Calculated properties

- P at the Σ3 (112)[1-10] symmetric tilt grain boundary in fcc Rh, substituting on the most compressed Rh site, one solute atom per 0.71 nm²: r²SCAN (remark: this method missed its lab check) energy change on moving the solute from a substitutional site in bulk Rh to the segregation site -0.04 eV